Computed values

open-framework elemental silicon (Si24) (-2.4% axial strain in the [010] direction) was studied in vdW-DF-C09, where its conduction-band effective mass equals 0.31 m_e. Measurements on unstrained Si (phase not stated) find an electron mass of 0.19 m_e (smallest effective mass).

Ga4Al2P3As3 (Cm) (+3% uniaxial strain along [010]) was studied in DFT-PBEsol, where its conduction-band effective mass equals 0.09 m_e.